Computed values

| Compound | System | Method | Remark | O 1s binding energy shift in the initial-state approximation, relative to the O mean in the pristine film [eV] | Initial-state O 1s core-level binding energy shift relative to the same atom in the defect-free structure [eV] |
|---|---|---|---|---|---|
| amorphous InGaZnO₄ (a-InGaZnO₄) | O atom (bonded to 1 Ga and 2 Zn; to 1 In, 1 Ga and 2 Zn without the defect; 2.96 Å from the defect) at an O vacancy holding one H (charge -1; as H on metal; the missing O was bonded to 1 Ga and 2 Zn; nearest metals Ga at 1.7 Å, Zn at 1.9 Å, Zn at 2.1 Å, Ga at 3.2 Å and Ga at 3.6 Å) | r²SCAN | not checked against measurements; a learned potential made the glass; it may ionize in a larger cell; metals trap two of the electrons, and in HSE06 such forms are almost never as stable as charge +1; without the cell's charged background, about 0.2 eV higher per unit of positive charge; with the core hole its sign may differ | -0.07 | -0.13 |